TASK on r²SCAN+rVV10 geometries run on substitutionally doped 2H-MoS2 (P63/mmc, F on S, site fraction 6.25%, N_F = 2.3×10²¹ cm⁻³), bulk layered crystal, periodic array of neutral dopants, at the undoped r2SCAN+rVV10 lattice, site symmetry m, no spin-orbit coupling (remark: not checked against measurements; another form is close in energy, and other methods may prefer it) finished: F-projected weight of the conduction-band edge = 1.7 %, minority-spin CBM minus majority-spin CBM = 0.003 eV